Task: estimate the SCAN+rVV10 result for the (11-20) surface of rhombohedral InGaAl3Sb5 [R3m] (thickness t = 6.6 Å).
Answer: IP 4.99 eV

Task: estimate the DFT (LDA) result for the (101) surface of tetragonal BaIn2Te4 [P4/nbm] (thickness t = 5.4 Å).
Answer: IP 5.21 eV